| Compound | System | Theory | Remark | Result |
|---|---|---|---|---|
| one Rh atom on defective free-standing monolayer 1H-MoS2 (a single V_S in the upper face) under 6% biaxial tension | binding site reached from above, in-plane periodic sheet, 80 atoms per cell excluding the adatom | r2SCAN+rVV10 | - | highest filled level relative to the vacuum (on the atom's side) -5.70 eV; lowest empty level relative to the vacuum (on the atom's side) -5.25 eV |
| one Ru atom on free-standing monolayer GaS with one S vacancy in the upper face | where it lands from above, in a periodic sheet of 63 atoms | HSE06+rVV10 on r2SCAN+rVV10 geometries | - | highest filled level relative to the vacuum (on the atom's side) -6.33 eV; lowest empty level relative to the vacuum (on the atom's side) -3.96 eV |
| lone Cd atom on a substrate-free h-BN monolayer having a divacancy | landing site, 70 atoms in the sheet supercell | r2SCAN+rVV10 | - | highest filled level relative to the vacuum (on the atom's side) -5.75 eV; lowest empty level relative to the vacuum (on the atom's side) -2.35 eV |
| single Mg atom on freestanding pristine monolayer GaSe | landing site, 64 atoms in the sheet supercell | HSE06+rVV10 on r2SCAN+rVV10 geometries | - | highest filled level relative to the vacuum (on the atom's side) -4.84 eV; lowest empty level relative to the vacuum (on the atom's side) -3.35 eV |
| single In atom on freestanding 1H-phase MoSe2 monolayer with both Se atoms removed from each of two neighbouring columns | landing site, 77 atoms in the sheet supercell | HSE06+rVV10 on r2SCAN+rVV10 geometries | - | highest filled level relative to the vacuum (on the atom's side) -5.25 eV; lowest empty level relative to the vacuum (on the atom's side) -4.43 eV |
| one Sn atom on substrate-free monolayer 1H-WS2 with an isolated O_S point defect in the top S sublayer | binding site reached from above, in-plane periodic sheet, 81 atoms per cell excluding the adatom | HSE06+rVV10 on r2SCAN+rVV10 geometries | - | highest filled level relative to the vacuum (on the atom's side) -4.40 eV; lowest empty level relative to the vacuum (on the atom's side) -3.85 eV |
| one Ru atom on substrate-free monolayer 1H-MoS2 with a Mo-centred vacancy complex that includes all six S neighbours, three from each face | landing site, 74 atoms in the sheet supercell | HSE06+rVV10 on r2SCAN+rVV10 geometries | - | highest filled level relative to the vacuum (on the atom's side) -6.04 eV; lowest empty level relative to the vacuum (on the atom's side) -5.52 eV |
| one Li atom on defective free-standing monolayer 1H-MoS2 (a single V_S in the upper face) under 4% biaxial tension | binding site reached from above, in-plane periodic sheet, 80 atoms per cell excluding the adatom | r2SCAN+rVV10 | - | highest filled level relative to the vacuum (on the atom's side) -5.42 eV; lowest empty level relative to the vacuum (on the atom's side) -4.80 eV |
| one Mo atom on free-standing monolayer 1H-MoS2 with one S vacancy in the upper face, at 6% biaxial tension | where it lands from above, in a periodic sheet of 80 atoms | r2SCAN+rVV10 | - | highest filled level relative to the vacuum (on the atom's side) -5.61 eV; lowest empty level relative to the vacuum (on the atom's side) -5.32 eV |
| Au/h-BN free-standing monolayer with a pentagon-heptagon grain boundary, tilt angle 21.8°, homoelemental N-N bonds (one Au atom) | binding site reached from above, in-plane periodic sheet, 96 atoms per cell excluding the adatom | HSE06+rVV10 on r2SCAN+rVV10 geometries | the cell has a second, opposite boundary | highest filled level relative to the vacuum (on the atom's side) -5.30 eV; lowest empty level relative to the vacuum (on the atom's side) -3.44 eV |
| one Sc atom on substrate-free monolayer 1H-MoSe2 with a Mo-centred vacancy complex that includes all six Se neighbours, three from each face | landing site, 74 atoms in the sheet supercell | HSE06+rVV10 on r2SCAN+rVV10 geometries | - | highest filled level relative to the vacuum (on the atom's side) -5.53 eV; lowest empty level relative to the vacuum (on the atom's side) -4.82 eV |
| free-standing monolayer h-BN with a divacancy | sheet supercell, N_atoms = 70 | r2SCAN+rVV10 | - | highest filled level relative to the vacuum -6.04 eV; lowest empty level relative to the vacuum -4.43 eV |
| single Sr atom on freestanding pristine monolayer ZrS2 in the 1T phase | landing site, 48 atoms in the sheet supercell | HSE06+rVV10 on r2SCAN+rVV10 geometries | the spin state depends on the k-mesh | highest filled level relative to the vacuum (on the atom's side) -3.96 eV; lowest empty level relative to the vacuum (on the atom's side) -3.69 eV |
| one Fe atom on a free-standing trigonal-prismatic (1H) MoS2 monolayer missing two adjacent S atoms from its upper face | binding site reached from above, in-plane periodic sheet, 79 atoms per cell excluding the adatom | r2SCAN+rVV10 | - | highest filled level relative to the vacuum (on the atom's side) -5.28 eV; lowest empty level relative to the vacuum (on the atom's side) -4.76 eV |
| single Sn atom on freestanding pristine monolayer PtSe2 in the 1T phase | landing site, 48 atoms in the sheet supercell | HSE06+rVV10 on r2SCAN+rVV10 geometries | - | highest filled level relative to the vacuum (on the atom's side) -4.95 eV; lowest empty level relative to the vacuum (on the atom's side) -4.21 eV |
| one Ag atom on free-standing monolayer 1T-HfS2 with two S vacancies, one in each face and as close as they can be | where it lands, in a periodic sheet of 46 atoms | HSE06+rVV10 on r2SCAN+rVV10 geometries | - | highest filled level relative to the vacuum (on the atom's side) -4.94 eV; lowest empty level relative to the vacuum (on the atom's side) -4.65 eV |
| single Al adatom on free-standing monolayer h-BN with an H-terminated six-atom ring vacancy (6 rim atoms, one H each) | landing site, 72 atoms in the sheet supercell | HSE06+rVV10 on r2SCAN+rVV10 geometries | - | highest filled level relative to the vacuum (on the atom's side) -4.07 eV; lowest empty level relative to the vacuum (on the atom's side) -2.31 eV |
| one Na atom on freestanding single-layer h-BN with an isolated B monovacancy | landing site, 71 atoms in the sheet supercell | HSE06+rVV10 on r2SCAN+rVV10 geometries | - | highest filled level relative to the vacuum (on the atom's side) -5.70 eV; lowest empty level relative to the vacuum (on the atom's side) -3.10 eV |
| free-standing h-BN monolayer with one six-membered ring removed, plus one Ta adatom | landing site, 66 atoms in the sheet supercell | r2SCAN+rVV10 | - | highest filled level relative to the vacuum (on the atom's side) -4.67 eV; lowest empty level relative to the vacuum (on the atom's side) -3.25 eV |
| Mn (single atom) / free-standing pristine 1L 1H-WS2 | landing site, 81 atoms in the sheet supercell | r2SCAN+rVV10 | - | highest filled level relative to the vacuum (on the atom's side) -3.95 eV; lowest empty level relative to the vacuum (on the atom's side) -3.83 eV |
| Cu/GaSe monolayer with one upper-face Se monovacancy (one Cu atom, no substrate) | binding site reached from above, in-plane periodic sheet, 63 atoms per cell excluding the adatom | r2SCAN+rVV10 | - | highest filled level relative to the vacuum (on the atom's side) -4.78 eV; lowest empty level relative to the vacuum (on the atom's side) -4.18 eV |
| single Fe atom on free-standing ML 1H-WSe2 with one empty Se column | landing site, 79 atoms in the sheet supercell | r2SCAN+rVV10 | - | highest filled level relative to the vacuum (on the atom's side) -4.42 eV; lowest empty level relative to the vacuum (on the atom's side) -4.02 eV |
| one aluminum atom on an unsupported 1T-PtS2 monolayer with two sulfur vacancies, one on each side, at the closest possible distance | landing site, 46 atoms in the sheet supercell | r2SCAN+rVV10 | - | highest filled level relative to the vacuum (on the atom's side) -5.81 eV; lowest empty level relative to the vacuum (on the atom's side) -5.57 eV |
| one Ni atom on a free-standing trigonal-prismatic (1H) WSe2 monolayer missing two adjacent Se atoms from its upper face | binding site reached from above, in-plane periodic sheet, 79 atoms per cell excluding the adatom | HSE06+rVV10 on r2SCAN+rVV10 geometries | - | highest filled level relative to the vacuum (on the atom's side) -5.52 eV; lowest empty level relative to the vacuum (on the atom's side) -3.98 eV |